{"formula": "BaSr2Zn", "sg": "P4mm", "xc": "r2SCAN", "remark": "doubtful", "mean Fermi velocity ⟨vF⟩ [10⁵ m/s]": 2.943}
{"formula": "WRuNi2", "sg": "P4/mmm", "xc": "HSE06", "remark": "doubtful", "mean Fermi velocity ⟨vF⟩ [10⁵ m/s]": 3.207}
{"formula": "rhombohedral CuIrBa2", "sg": "R3m", "case": "under 2 GPa pressure", "xc": "LDA", "remark": "doubtful", "mean Fermi velocity ⟨vF⟩ [10⁵ m/s]": 2.611}
{"formula": "CeAu2In", "sg": "Fm-3m", "xc": "LDA", "mean Fermi velocity ⟨vF⟩ [10⁵ m/s]": 2.201, "spin polarization around the Fermi energy [%]": 33.05, "largest on-site spin moment [μ_B]": 0.277}